DFT results

compound, space group, theory, net moment [μB per atom]
SiP4, "R-3m, #166", DFT-r2SCAN, 0.0
Zr10Co5Ir4CuSn2Bi8, "P-4, #81", DFT-r2SCAN, 0.0
NaAg3Si2O6, "Pca21, #29", r2SCAN+rVV10, 0.0
RbK2InAs2, "Pbcm, #57", r2SCAN+rVV10, 0.0
Rh6VO4(PO4)5, "C2, #5", DFT-r2SCAN, 0.0
Sr3Mg2CdZn3Sb6, "P31m, #157", DFT-r2SCAN, 0.0
BaAl3, "Cmcm, #63", DFT-r2SCAN, 0.0
Tl4SiS4, "Cc, #9", HSEsol, 0.0
Cs2Rb2Te3S3, "P1, #1", r2SCAN+rVV10, 0.0
Ca3Mg2Al4Si4P2, "C2/m, #12", DFT-r2SCAN, 0.0
NaLiBa2B2S6, "P21/c, #14", DFT-HSE06, 0.0
CdPt3O4, "Pm-3n, #223", DFT-r2SCAN, 0.0
CaCo2GeO6, "R-3, #148", r2SCAN+rVV10, 0.0
Sr3HgHf2Zr2O12, "R-3, #148", DFT-r2SCAN, 0.0
Ba5Bi6O18, "P321, #150", DFT-r2SCAN, 0.0
PtSe2, R-3m, r2SCAN+D4, 0.0